First-principles data

With HSE06 hybrid DFT, we obtain for Nb₂NiV in Ama2, no. 40 (+0.8% uniaxial strain along [010]) a density of states within about 0.2 eV of the Fermi level of 0.700 states/eV per atom, an energy relative to the unstrained cell of 0.566 meV/atom and a uniaxial stress, positive in tension of 1.538 GPa. Calculations on Nb₄Ta₅ in Fmmm, no. 69 (-2.25% uniaxial strain along [010]) with DFT (PBEsol) yield a density of states within about 0.2 eV of the Fermi level of 1.386 states/eV per atom, an energy relative to the unstrained cell of 5.055 meV/atom and a uniaxial stress, positive in tension of -4.177 GPa. With DFT (PBEsol), we obtain for ZrFeH in Pmma a density of states within about 0.2 eV of the Fermi level of 0.466 states/eV per atom, a spin polarisation near the Fermi level of 39.72 %, a largest spin moment on one atom of 1.177 μB, a magnetocrystalline anisotropy (positive for an easy axis) of -0.014 meV/atom, a magnetocrystalline anisotropy per volume (positive for an easy axis) of -0.200 MJ/m³ and an orbital moment of the most magnetic element of 0.032 μB. With DFT (PBEsol), we obtain for CoTa in Pnma, no. 62 a density of states within about 0.2 eV of the Fermi level of 0.658 states/eV per atom, a shear modulus (Hill average) of 79.38 GPa, a Young's modulus (Hill average) of 215.0 GPa, a Poisson's ratio (Hill average) of 0.354, a longitudinal speed of sound in a polycrystal of 4.954 km/s and a transverse speed of sound in a polycrystal of 2.354 km/s. With BLYP, we obtain for ZrCoPtAl in F-43m (on the lattice of TiCoPtAl) a density of states within about 0.2 eV of the Fermi level of 0.846 states/eV per atom, a mean Fermi velocity of 2.888 10⁵ m/s, a spin polarisation near the Fermi level of -21.65 % and a largest spin moment on one atom of 0.956 μB. With DFT-LDA, we obtain for Cu₃Pt₂Ti₅ in P3m1, no. 156 a density of states within about 0.2 eV of the Fermi level of 0.894 states/eV per atom. Calculations on AgAsSr in P-6m2, no. 187 with HSE06 hybrid DFT yield a density of states within about 0.2 eV of the Fermi level of 0.053 states/eV per atom, a shear modulus (Hill average) of 29.47 GPa, a Young's modulus (Hill average) of 74.41 GPa, an elastic constant C11 of 122.5 GPa, an elastic constant C12 of 50.57 GPa and an elastic constant C13 of 14.40 GPa. Calculations on Cr₂Pt₂Ta₃Ti in I4mm, no. 107 with HSE06 hybrid DFT yield a density of states within about 0.2 eV of the Fermi level of 0.564 states/eV per atom. Calculations on Al₅Rh₂Ta in I4/mmm, no. 139 (at 6 GPa) with vdW-DF3-opt1 yield a density of states within about 0.2 eV of the Fermi level of 0.166 states/eV per atom. Calculations on AgIr₂PtW₄ in Pmm2, no. 25 (+1% biaxial strain in the (001) plane) with DFT (PBEsol) yield a density of states within about 0.2 eV of the Fermi level of 0.537 states/eV per atom, an energy relative to the unstrained cell of 5.765 meV/atom and a mean in-plane stress, positive in tension of 6.229 GPa. With SCAN, we obtain for N₃NbTaV in P3m1, no. 156 (+1% biaxial strain in the (0001) plane) a density of states within about 0.2 eV of the Fermi level of 0.099 states/eV per atom. Calculations on GaTi₂Zn in P4/mmm, no. 123 (+2.4% biaxial strain in the (001) plane) with DFT (PBEsol) yield a density of states within about 0.2 eV of the Fermi level of 0.878 states/eV per atom, a mean Fermi velocity of 2.405 10⁵ m/s, an energy relative to the unstrained cell of 5.096 meV/atom and a mean in-plane stress, positive in tension of 2.451 GPa. With OFR2, we obtain for Au₂CdGeSe₂Te₂ in Fmm2, no. 42 (on the lattice of Ag2CdGeSe2Te2) a density of states within about 0.2 eV of the Fermi level of 0.119 states/eV per atom. With DFT-LDA, we obtain for AgAsCa in P-6m2, no. 187 a density of states within about 0.2 eV of the Fermi level of 0.277 states/eV per atom, a mean Fermi velocity of 4.248 10⁵ m/s, a shear modulus (Hill average) of 29.46 GPa, a Young's modulus (Hill average) of 76.97 GPa, an elastic constant C11 of 149.5 GPa and an elastic constant C12 of 86.88 GPa. Calculations on InPd₃Zn₂ in P4/mmm, no. 123 (-3.6% uniaxial strain along [100], other dimensions held) with r²SCAN-L yield a density of states within about 0.2 eV of the Fermi level of 0.330 states/eV per atom. With HSE06+D3(BJ), we obtain for P in R-3m (started as R-3m) a density of states within about 0.2 eV of the Fermi level of 0.095 states/eV per atom.